Simulation summary

r2SCAN+rVV10 gives a surface O atom (bonded to 3 Hf, and to Mo of the adsorbate; 1.5 Å below the adsorbate-free surface's top heavy atom) beside the adsorbed product of the step O-MoO2Cl* + H2O → O-MoO2(OH)* + HCl (earlier: MoO2Cl2 binds at O-H and loses Cl as HCl) on hydroxylated monoclinic HfO2 (-111) facet with 2.3 terminal OH and 2.3 μ-OH groups per nm² (surface coverage 0.76 nm⁻²) (remark: the product may have lower forms) a minimum O–Hf bond length of 2.17 Å, a maximum bond distance r_max(O–Hf) of 2.23 Å and a distance from surface O to the bonded Mo atom of the adsorbate of 2.15 Å.